According to DFT (r2SCAN), MoFeGaC in P-3m1, no. 164 has an elastic stiffness c13 of 169.5 GPa, an elastic stiffness c33 of 298.1 GPa, an elastic stiffness c44 of 108.8 GPa, a largest atomic spin magnetic moment of 1.495 μB, a ν_VRH of 0.321 and a polycrystalline P-wave velocity of 6.035 km/s.